Simulation summary

bare θ-TaN(0001), ending in Ta, surface Ta atom (bonded to H and 3 N, and to Si of the adsorbate; level with the adsorbate-free surface's top heavy atom) beside reacted SiMe3(NMe2) (split into C4H12NSi (on Ta), CH2 (on Ta) and H (on Ta)), coverage 1.12 per nm² by r²SCAN+rVV10 (remark: the surface is metastable, as it has a lower form; other products may be lower) -> bond length d(Ta-H) 1.99 Å, d_min(Ta–N) 2.22 Å, longest Ta–N bond length 2.23 Å, tantalum–silicon bond distance to the adsorbate 2.69 Å